DFT results

Ti2Sn (space group Pnma), (001) surface, 4.3 Å film by r²SCAN => electron work function 4.0 eV
Hf6CuTe2, (10-10) film, about 13 Å thick (on the ordered crystal's own axes), with Zr for the outermost Hf by r²SCAN (remark: doubtful: the cells may be in different spin or electronic states, so their differences needn't come from the stated change) => electron work function 3.4 eV
Ti₂GaGe₃, (010)-oriented slab, ca. 11 Å thick, in the ordered crystal's own setting by r²SCAN => electron work function 4.6 eV
AgOF (space group C2/m, #12), (010)-oriented surface, slab thickness = 7.2 Å by GGA-PBEsol (remark: doubtful: the cell's symmetry or starting geometry may have kept it from a lower structure) => electron work function 5.4 eV
SrHfPd₂ (space group P4/mmm, #123), (110)-oriented surface, slab thickness = 7.2 Å by optB88-vdW => electron work function 2.4 eV
Zr3Fe2Rh, (110) film, about 9 Å thick ({110} on the underlying cubic axes), with Ru for the outermost Fe by HSE (remark: doubtful) => electron work function 4.3 eV
Ca₂Mg₃Au₂Ga (space group Cm, #8), (010)-oriented surface, slab thickness = 6.5 Å by GGA-PBEsol => electron work function 3.3 eV
Ti₄Ta₄W₃ (space group C2/m, #12), (110)-oriented surface, slab thickness = 8.9 Å by GGA-PBEsol => electron work function 4.4 eV